r2SCAN+rVV10 run on hexagonal Bi2 Fe1 Gd6 in #189 finished: magnitude of ms(Gd) with SOC = 7.44 Bohr magnetons, magnitude of ms(Fe) with SOC = 2.77 Bohr magnetons, net μ_spin (SOC) = 45.97 μB per formula unit
r2SCAN+rVV10 run on tetragonal Cl6 K1 Pb1 Pu1 in #102 finished: magnitude of ms(Pu) with SOC = 4.54 Bohr magnetons, net μ_spin (SOC) = 4.85 μB per formula unit
r2SCAN meta-GGA run on triclinic Ag2 Al1 F8 Pb1 in #2 finished: magnitude of ms(Ag) with SOC = 0.31 Bohr magnetons, net μ_spin (SOC) = 0.98 μB per formula unit
r2SCAN+rVV10 run on rhombohedral Bi1 Br6 Yb1 in #146 finished: magnitude of ms(Yb) with SOC = 0.72 Bohr magnetons
r2SCAN meta-GGA run on hexagonal Pu in #194 finished: magnitude of ms(Pu) with SOC = 4.74 Bohr magnetons
r2SCAN+U run on orthorhombic Cr1 O4 Sb1 in #65 finished: magnitude of ms(Cr) with SOC = 2.44 Bohr magnetons
r2SCAN meta-GGA run on tetragonal Fe2 Ir9 Rh1 in #123 finished: magnitude of ms(Fe) with SOC = 3.21 Bohr magnetons
r2SCAN meta-GGA run on orthorhombic Fe2 Pd6 Sb1 in #69 finished: magnitude of ms(Fe) with SOC = 3.46 Bohr magnetons
r2SCAN meta-GGA run on orthorhombic Fe4 Ge1 W1 in #74 finished: magnitude of ms(Fe) with SOC = 2.56 Bohr magnetons
r2SCAN meta-GGA run on trigonal F9 Fr3 Hg2 in #164 finished: magnitude of ms(Hg) with SOC = 0.22 Bohr magnetons
r2SCAN meta-GGA run on hexagonal Cu1 Sn1 U1 in #194 finished: magnitude of ms(U) with SOC = 2.54 Bohr magnetons
r2SCAN+U run on monoclinic Au2 Mg1 Ni1 O6 in #15 finished: magnitude of ms(Ni) with SOC = 1.42 Bohr magnetons